First-principles data

Crystal & Space group & System & Functional & Remark & Substitutional energy [eV] \\
\hline
TiMo3Se4Te4 & P3m1 & Bi substituting for Se (site 2 of 4), 1 in 12 & r²SCAN & doubtful: it includes the strain energy of another functional's geometry & 1.83 \\
Hf3Co4Ge2Si2 & C2/m & Y substituting for Hf (6-fold site), 1 in 9 & GGA-PBEsol & - & -0.17 \\
ReO3-type ScF$_3$ & - & Br-on-F substitution, 1 in 24 & HSE & - & 3.93 \\
Nb$_3$MoRu & C2/c & vanadium-on-Mo substitution, 1 in 6 & PET-OMat-S (machine-learned potential) & - & 0.13 \\